First-principles data

harmonic transition-state theory on r²SCAN+rVV10//rev-vdW-DF2 predicts that decomposition of adsorbed Hf(NH3)I2 to adsorbed HfI2 and adsorbed NH3 on Hf/N-terminated HfN(100) (remark: the same calculation in rev-vdW-DF2 missed its lab check on barriers) has a log10 of the forward rate coefficient in s⁻¹ at 200 °C of 5.8, a log10 of the forward rate coefficient in s⁻¹ at 300 °C of 7.1, a log10 of the forward rate coefficient in s⁻¹ at 400 °C of 7.9 and a common logarithm of the rate constant of the back reaction in s⁻¹ per site, at 300 °C and unit coverages of 5.5.

harmonic transition-state theory on rev-vdW-DF2 gives the reaction IrCp(CO)2* → Ir(cyclo[CCHCHCHCH])(CO)2* + H* on Ir(111) precovered with 5.0 O per nm² (supercell area of 1.61 nm²) (remark: this method missed its lab check on clean surfaces' barriers; an adsorbate's ring lies on the surface, and has nearly left its metal; may be too fast, as any rise to the separated fragments isn't counted) a log10 of the forward rate coefficient in s⁻¹ at 200 °C of 8.3, a log10 of the forward rate coefficient in s⁻¹ at 300 °C of 9.2 and a log10 of the forward rate coefficient in s⁻¹ at 400 °C of 9.8.

harmonic transition-state theory on rev-vdW-DF2 predicts that the reaction MoOCl3* → MoCl3* + O* on Mo(110) precovered with 10.7 NH per nm² (1.12 nm² cell) (remark: this method missed its lab check on clean surfaces' barriers; the layer rearranges into a higher form than its reference, and a lower one may exist; it may split as it lands; may be too fast, as any rise to the separated fragments isn't counted; further bonds break past the saddle) has a log10 of the forward rate coefficient in s⁻¹ at 200 °C of -0.2, a log10 of the forward rate coefficient in s⁻¹ at 300 °C of 2.1 and a log10 of the forward rate coefficient in s⁻¹ at 400 °C of 3.6.

harmonic transition-state theory on r²SCAN+rVV10//rev-vdW-DF2 predicts that SiHCl3* → SiCl3* + H* on the Si-terminated NiSi2(111) surface with 7.8 CO/nm² preadsorbed (supercell area of 1.15 nm²) (remark: the same calculation in rev-vdW-DF2 missed its lab check on clean surfaces' barriers; the surface itself rearranges; the layer rearranges into a lower form than its reference; the layer has a lower arrangement that the search missed; counts from the reactant's rearranged layer; the top may be too high, as its layer is in a higher form than the reactant's; the layer is metastable; only an estimate, as no saddle converged; may be too fast, as any rise to the separated fragments isn't counted) has a log10 of the forward rate coefficient in s⁻¹ at 200 °C of -5.8, a log10 of the forward rate coefficient in s⁻¹ at 300 °C of -2.8 and a log10 of the forward rate coefficient in s⁻¹ at 400 °C of -0.6.

harmonic transition-state theory on RPBE//rev-vdW-DF2 predicts that the elementary step POF3* + * → PF2O* + F* on Rh(100) (remark: the reactant is unbound in this method, so this means little) has a log10 of the forward rate coefficient in s⁻¹ at 200 °C of 10.5, a log10 of the forward rate coefficient in s⁻¹ at 300 °C of 11.0 and a log10 of the forward rate coefficient in s⁻¹ at 400 °C of 11.3.

harmonic transition-state theory on r²SCAN+rVV10//rev-vdW-DF2 predicts that the reaction Al(CH3CH(CH2)CH3)2(dmap)* → Al(CH3CH(CH2)CH3)2* + dmap* on Al/Cu-terminated η2-CuAl(001) (axes b < c < a) (dmap: 1-dimethylamino-2-propoxide) (remark: the same calculation in rev-vdW-DF2 missed its lab check on barriers; the barrier may be far too high, as the path may not begin at the reactant's lowest pose) has a log10 of the forward rate coefficient in s⁻¹ at 200 °C of -3.6, a log10 of the forward rate coefficient in s⁻¹ at 300 °C of -0.4, a log10 of the forward rate coefficient in s⁻¹ at 400 °C of 1.8, a common logarithm of the rate constant of the back reaction in s⁻¹ per site, at 300 °C and unit coverages of 3.5 and a base-10 logarithm of the reactive sticking coefficient at 300 °C of 0.0.

harmonic transition-state theory on optB88-vdW//rev-vdW-DF2 predicts that the elementary step cyclo[CH2CH2CH2CH2CH2]* → cyclo[CH2CH2CH2CH2CH]* + H* on C54-type TiSi2(131) with mixed Si/Ti termination (lattice setting a < b < c) (remark: the same calculation in rev-vdW-DF2 missed its lab check on barriers) has a log10 of the forward rate coefficient in s⁻¹ at 200 °C of 5.6, a log10 of the forward rate coefficient in s⁻¹ at 300 °C of 6.8, a log10 of the forward rate coefficient in s⁻¹ at 400 °C of 7.6, a common logarithm of the rate constant of the back reaction in s⁻¹ per site, at 300 °C and unit coverages of 8.5 and a base-10 logarithm of the reactive sticking coefficient at 300 °C of -3.1.

harmonic transition-state theory on r²SCAN+rVV10//rev-vdW-DF2 gives CH3CH(CH3)OH* → CH3CH(CH3)O* + H* on Ru(0001) with 0.6 p-cymene molecules per nm² preadsorbed (1.59 nm² cell, cymene: p-cymene) (remark: the same calculation in rev-vdW-DF2 missed its lab check on clean surfaces' barriers; may be too fast, as any rise to the separated fragments isn't counted) a log10 of the forward rate coefficient in s⁻¹ at 200 °C of 7.7, a log10 of the forward rate coefficient in s⁻¹ at 300 °C of 8.6 and a log10 of the forward rate coefficient in s⁻¹ at 400 °C of 9.2.

harmonic transition-state theory on rev-vdW-DF2 predicts that the reaction Si2H6* + I* → SiH3SiH2* + HI* on Si-terminated NbSi2(10-12) precovered with 5.2 I per nm² (1.53 nm² cell) (remark: this method missed its lab check on clean surfaces' barriers; the surface itself rearranges; an adsorbed state may be short-lived; the barrier may be too high, as the path starts above the reactants' lowest state; the layer rearranges into a higher form than its reference, and a lower one may exist) has a log10 of the forward rate constant in s⁻¹ at 200 °C, per site at unit coverages of -21.2, a log10 of the forward rate constant in s⁻¹ at 300 °C, per site at unit coverages of -15.4 and a log10 of the forward rate constant in s⁻¹ at 400 °C, per site at unit coverages of -11.3.

harmonic transition-state theory on optB88-vdW//rev-vdW-DF2 predicts that on Cu(111), the step Cu(cyclo-CCHCHCHCH)(a) → Cu(a) + cyclo-CCHCHCHCH(a) (remark: the same calculation in rev-vdW-DF2 missed its lab check on barriers; an adsorbate's ring lies on the surface, and has nearly left its metal) has a log10 of the forward rate coefficient in s⁻¹ at 200 °C of 5.9, a log10 of the forward rate coefficient in s⁻¹ at 300 °C of 7.1 and a log10 of the forward rate coefficient in s⁻¹ at 400 °C of 7.9.

harmonic transition-state theory on RPBE//rev-vdW-DF2 predicts that the reaction SiH* → H* + Si* on Si-terminated Mo3Si(110) precovered with 14.8 Si per nm² (supercell area of 1.35 nm²) (remark: an adsorbed state may be short-lived; the layer has a lower arrangement that the search missed) has a log10 of the forward rate coefficient in s⁻¹ at 200 °C of 6.4, a log10 of the forward rate coefficient in s⁻¹ at 300 °C of 7.6 and a log10 of the forward rate coefficient in s⁻¹ at 400 °C of 8.5.

harmonic transition-state theory on RPBE//rev-vdW-DF2 predicts that Ni(acac)* → Ni* + acac* on a NiSi(111) slab with an Ni/Si-terminated surface (acac: acetylacetonate) (remark: no saddle was found on the path) has a log10 of the forward rate coefficient in s⁻¹ at 200 °C of 12.4, a log10 of the forward rate coefficient in s⁻¹ at 300 °C of 12.6, a log10 of the forward rate coefficient in s⁻¹ at 400 °C of 12.8 and a common logarithm of the rate constant of the back reaction in s⁻¹ per site, at 300 °C and unit coverages of 11.2.